First-principles data

Task: estimate the RPBE at r2SCAN's lattice result for the complex formed by a Sn-on-Hf substitution and interstitial N in monoclinic HfO2 (P21/c, #14) (charge +2, C1 symmetry, local vibrational mode: the highest of 2) (remark: its lab check passed, but had no case like this).
Answer: harmonic wavenumber 1079 cm-1

Task: estimate the PBEsol at r2SCAN's lattice result for the complex formed by a C-on-O substitution and a Ga-on-Si substitution in α-quartz SiO2 (P3221, #154) (charge -1, C1 symmetry, local vibrational mode: the only one, mainly a stretch of Si-C, in a phonon gap) (remark: its lab check passed, but had no case like this).
Answer: harmonic wavenumber 1007 cm-1

Q: What does RPBE at r2SCAN's lattice give for the complex formed by a B-on-Si substitution and a C-on-Si substitution in beta-Si3N4 (charge +1, Cs symmetry, local vibrational mode: the 2nd highest of 4 found about its light atoms) (remark: further local modes may be missing)?
A: The harmonic wavenumber is 1220 cm-1.

Q: What does rev-vdW-DF2 give for the band of the Si-Cl stretch of Cl bonded to Si (mixed with the motion of the slab's own bonds; one mode per cell) at the reacting site before the step Cl* + H* → HCl(g) (at neighbouring atoms of two dimers in one row (Si-Cl and Ge-H)) on 2×1 Si(001) surface (clean except at the reaction site) (cell area 2.4 nm²)?
A: The harmonic wavenumber is 497 cm-1.

Task: estimate the RPBE at r2SCAN's lattice result for Ge on Al's site next to interstitial H in α-Al2O3 (R-3c) (charge -2, C3 symmetry, local vibrational mode: the 2nd highest of 2, a bend or wag of H across its bonds to Ge and Al, 2-fold degenerate).
Answer: harmonic wavenumber 1179 cm-1